{"formula": "orthorhombic ordered RbMg0.5Zn0.5Bi", "sg": "Ibam", "xc": "r2SCAN+rVV10", "Rb 4p electron count per atom (filled states)": 6.0, "barycentre of the filled part of the Rb 4p band referenced to the valence band edge Ev [eV]": -12.37, "Zn 3d electron count per atom (filled states)": 10, "barycentre of the filled part of the Zn 3d band referenced to the valence band edge Ev [eV]": -7.20, "Bi 6s electron count per atom (filled states)": 1.8, "barycentre of the filled part of the Bi 6s band referenced to the valence band edge Ev [eV]": -10.47}
{"formula": "monoclinic calcium lanthanum manganese oxide CaLa3Mn4O12", "sg": "Pm", "xc": "r2SCAN+U", "Ca-3d N(EF) per eV per Ca atom": 0.004, "La-5d N(EF) per eV per La atom": 0.006, "La-4f N(EF) per eV per La atom": 0.003, "Mn-3d N(EF) per eV per Mn atom": 0.23, "O-2p N(EF) per eV per O atom": 0.059}